{"formula": "BaSrIr₂Rh₄In₈", "sg": "P2/m", "xc": "HSE06", "electronic density of states near the Fermi level (within about 0.4 eV) [states/eV per atom]": 0.401}
{"formula": "Pd2AuSn", "sg": "Pmmm", "xc": "r²SCAN-L", "electronic density of states near the Fermi level (within about 0.4 eV) [states/eV per atom]": 0.498}
{"formula": "Hf₄ZrS₈Te₂", "sg": "C2/m", "case": "pressurized to 1 GPa", "xc": "rev-vdW-DF2", "electronic density of states near the Fermi level (within about 0.4 eV) [states/eV per atom]": 0.203}
{"formula": "Zr₈C₄O", "sg": "P4̄m2", "xc": "PBEsol", "electronic density of states near the Fermi level (within about 0.4 eV) [states/eV per atom]": 0.542}
{"formula": "MgMoN₂", "sg": "P3m1", "case": "25% unlike-species pairs, P3m1 ordering", "xc": "r²SCAN", "electronic density of states near the Fermi level (within about 0.4 eV) [states/eV per atom]": 0.280, "relative energy vs. P63/mmc ordering [meV per atom]": 411.1}
{"formula": "Sr₂Ni₂SnSi₃", "sg": "Cm", "xc": "r²SCAN+SOC", "electronic density of states near the Fermi level (within about 0.4 eV) [states/eV per atom]": 0.418}
{"formula": "Ti8CuPdZn2", "sg": "I4/mmm", "xc": "PBEsol", "electronic density of states near the Fermi level (within about 0.4 eV) [states/eV per atom]": 0.805, "polycrystalline shear modulus in the Voigt-Reuss-Hill approximation [GPa]": 53.75, "isotropic Young's modulus in the Voigt–Reuss–Hill (VRH) scheme [GPa]": 142.2, "stiffness matrix element C11 [GPa]": 190.3, "stiffness matrix element C12 [GPa]": 87.78, "stiffness matrix element C13 [GPa]": 123.1}
{"formula": "Ti₂NbMoS₈", "sg": "Pmm2", "case": "uniaxial [100] strain of +2%, laterally clamped", "xc": "r²SCAN+rVV10", "electronic density of states near the Fermi level (within about 0.4 eV) [states/eV per atom]": 0.391, "E_strain [meV per atom]": 3.800, "axial stress under uniaxial loading (tensile positive) [GPa]": 3.500}